Simulation summary

- RbSr(CO3)F [P-6m2]: r²SCAN nearest neighbours (C–O) 1.29 Å, nearest neighbours (Sr–F) 2.40 Å, nearest neighbours (Rb–O) 2.98 Å
- NaCuAs2Se4 [Fmm2]: r²SCAN nearest neighbours (Cu–Se) 2.39 Å, nearest neighbours (As–Se) 2.55 Å, nearest neighbours (Na–Se) 2.91 Å
- In2GaAs3 [I-4m2]: r²SCAN+rVV10 nearest neighbours (Ga–As) 2.49 Å, nearest neighbours (In–As) 2.61 Å
- LuInO3 [P63cm]: r²SCAN nearest neighbours (In–O) 2.09 Å, nearest neighbours (Lu–O) 2.22 Å
- K3Ni2F7 [I4/mmm]: r²SCAN+U nearest neighbours (Ni–F) 1.99 Å, nearest neighbours (K–F) 2.62 Å
- Sm2SnS5 [Pbam]: r²SCAN nearest neighbours (Sn–S) 2.57 Å, nearest neighbours (Sm–S) 2.78 Å
- KSnPS4 [P2_1/c]: r²SCAN nearest neighbours (P–S) 2.01 Å, nearest neighbours (Sn–S) 2.72 Å, nearest neighbours (K–S) 3.23 Å
- Gd3InO6 [R-3]: r²SCAN nearest neighbours (In–O) 2.17 Å, nearest neighbours (Gd–O) 2.25 Å
- SmAsSe [P4/nmm]: r²SCAN nearest neighbours (As–As) 2.80 Å, nearest neighbours (Sm–Se) 2.93 Å
- Mn3Si2Te6 [P-31c]: r²SCAN+rVV10 nearest neighbours (Si–Si) 2.32 Å, nearest neighbours (Si–Te) 2.51 Å, nearest neighbours (Mn–Te) 2.88 Å
- Au4SnP10 [R3m]: r²SCAN nearest neighbours (P–P) 2.18 Å, nearest neighbours (Au–P) 2.39 Å, nearest neighbours (Sn–P) 2.75 Å
- stillwellite-type SrBAsO5: r²SCAN nearest neighbours (B–O) 1.44 Å, nearest neighbours (As–O) 1.65 Å, nearest neighbours (Sr–O) 2.47 Å
- Th2N2S [P-3m1]: r²SCAN nearest neighbours (Th–N) 2.38 Å, nearest neighbours (Th–S) 3.07 Å
- Ba2GeO4 [P2_1/c]: r²SCAN nearest neighbours (Ge–O) 1.75 Å, nearest neighbours (Ba–O) 2.55 Å
- AsPS3 [Ima2]: r²SCAN+rVV10 nearest neighbours (P–S) 1.94 Å, nearest neighbours (As–S) 2.27 Å
- PtP2S6 [C2]: r²SCAN+rVV10 nearest neighbours (P–S) 2.03 Å, nearest neighbours (Pt–S) 2.42 Å
- Mg3Cr2Si3O12 garnet: r²SCAN+U nearest neighbours (Si–O) 1.64 Å, nearest neighbours (Cr–O) 1.97 Å, nearest neighbours (Mg–O) 2.23 Å
- Lu2O3 [R-3c]: r²SCAN nearest neighbours (Lu–O) 2.18 Å
- ZrTi2O6 [Cm]: r²SCAN nearest neighbours (Ti–O) 1.81 Å, nearest neighbours (Zr–O) 2.05 Å
- La4Al3O10 [I4/mmm]: r²SCAN nearest neighbours (Al–O) 1.89 Å, nearest neighbours (La–O) 2.44 Å
- YSnF7 [P2_1]: r²SCAN nearest neighbours (Sn–F) 1.96 Å, nearest neighbours (Y–F) 2.16 Å
- SrVOSe2 [C2/m]: r²SCAN nearest neighbours (V–O) 1.78 Å, nearest neighbours (Sr–O) 2.49 Å, nearest neighbours (V–Se) 2.52 Å
- Ba2O(SO4) [C2/m]: r²SCAN nearest neighbours (S–O) 1.47 Å, nearest neighbours (Ba–O) 2.42 Å
- Cs2Hg3I8·H2O [Cm]: r²SCAN+rVV10 nearest neighbours (O–H) 0.97 Å, nearest neighbours (Hg–I) 2.72 Å, nearest neighbours (Cs–O) 3.16 Å